Computed values

Q: What does r²SCAN give for ordered Si0.5Ge0.5 (space group No. 82)?
A: The B_0 is 85 GPa.

Task: estimate the PET-OMat-S (machine-learned potential) result for Mn3Fe2Pd (space group P3m1) (remark: not the ground state).
Answer: B_0 132 GPa